Simulation summary

HfO2 in the polar orthorhombic Pca2_1 phase, clamped to the polar phase's (101) plane at +3% biaxial strain, in its own lowest orientation | HSE06 on r2SCAN+rVV10 geometries (remark: not checked against measurements) | HOMO energy relative to the polar Pca2_1 film, anion-aligned 0.00 eV | lowest unoccupied level relative to that of the polar Pca21 film, aligned at the anions 0.00 eV
charge-compensated Sc-doped tetragonal HfO2 (P42/nmc) with Sc on 12.5% of cation sites and vacancies on 3.12% of O sites, clamped to the polar phase's (001) plane at -2% biaxial strain, in its own lowest orientation, one quasi-random Hf28Sc4O62 cell | HSE06 on r2SCAN+rVV10 geometries (remark: not checked against measurements) | HOMO energy relative to the polar Pca2_1 film, anion-aligned -0.09 eV | lowest unoccupied level relative to that of the polar Pca21 film, aligned at the anions 0.48 eV
Hf0.5Zr0.5O2 in the polar orthorhombic Pca2_1 phase, clamped to the polar phase's (101) plane at +3% biaxial strain, in its own lowest orientation, one quasi-random Hf16Zr16O64 cell | HSE06 on r2SCAN+rVV10 geometries (remark: not checked against measurements) | HOMO energy relative to the polar Pca2_1 film, anion-aligned 0.00 eV | lowest unoccupied level relative to that of the polar Pca21 film, aligned at the anions 0.00 eV
ZrO2:N in the monoclinic P21/c phase, N on 3.12% of the anion sublattice, compensating V_O on 1.56% of sites, clamped to the polar phase's (001) plane at -2% biaxial strain, in its own lowest orientation, Zr32O61N2 cell | HSE06 on r2SCAN+rVV10 geometries (remark: not checked against measurements) | HOMO energy relative to the polar Pca2_1 film, anion-aligned 0.06 eV | lowest unoccupied level relative to that of the polar Pca21 film, aligned at the anions 0.07 eV
monoclinic (P21/c) ZrO2, clamped to the polar phase's (101) plane at +1% biaxial strain, in its own lowest orientation | HSE06 on r2SCAN+rVV10 geometries (remark: not checked against measurements) | HOMO energy relative to the polar Pca2_1 film, anion-aligned -0.29 eV | lowest unoccupied level relative to that of the polar Pca21 film, aligned at the anions -0.26 eV
polar orthorhombic (Pca21) ZrO2 with Sr on 6.25% of the cation sites and compensating vacancies on 3.12% of the O sites, clamped to the polar phase's (001) plane at +2% biaxial strain, in its own lowest orientation, one quasi-random Zr30Sr2O62 cell | HSE06 on r2SCAN+rVV10 geometries (remark: not checked against measurements) | HOMO energy relative to the polar Pca2_1 film, anion-aligned -0.03 eV | lowest unoccupied level relative to that of the polar Pca21 film, aligned at the anions 0.06 eV
Al-doped m-HfO2 (P21/c), 12.5 cat% Al, with 3.12% compensating O vacancies, clamped to the polar phase's (111) plane at -2% biaxial strain, in its own lowest orientation, one quasi-random Hf28Al4O62 cell | HSE06 on r2SCAN+rVV10 geometries (remark: not checked against measurements; a more distorted form of the stress-free polar phase is lower) | HOMO energy relative to the polar Pca2_1 film, anion-aligned 0.01 eV | lowest unoccupied level relative to that of the polar Pca21 film, aligned at the anions -0.02 eV
monoclinic (P21/c) Hf0.5Zr0.5O2 with Sr on 3.12% of the cation sites and compensating vacancies on 1.56% of the O sites, clamped to the polar phase's (001) plane at +3% biaxial strain, in its own lowest orientation, one quasi-random Zr16Hf15SrO63 cell | HSE06 on r2SCAN+rVV10 geometries (remark: not checked against measurements) | HOMO energy relative to the polar Pca2_1 film, anion-aligned -0.05 eV | lowest unoccupied level relative to that of the polar Pca21 film, aligned at the anions 0.35 eV
charge-compensated Mg-doped tetragonal Hf0.5Zr0.5O2 (P42/nmc) with Mg on 6.25% of cation sites and vacancies on 3.12% of O sites, clamped to the polar phase's (001) plane at -2% biaxial strain, in its own lowest orientation, one quasi-random Hf15Zr15Mg2O62 cell | HSE06 on r2SCAN+rVV10 geometries (remark: not checked against measurements) | HOMO energy relative to the polar Pca2_1 film, anion-aligned -0.10 eV | lowest unoccupied level relative to that of the polar Pca21 film, aligned at the anions 0.18 eV
Ce-substituted Pbca Hf0.5Zr0.5O2 (antipolar orthorhombic), Ce/(all cations) = 12.5%, clamped to the polar phase's (111) plane at 0% biaxial strain, in its own lowest orientation, one quasi-random Hf14Zr14Ce4O64 cell | HSE06 on r2SCAN+rVV10 geometries (remark: not checked against measurements) | HOMO energy relative to the polar Pca2_1 film, anion-aligned -0.10 eV | lowest unoccupied level relative to that of the polar Pca21 film, aligned at the anions -0.01 eV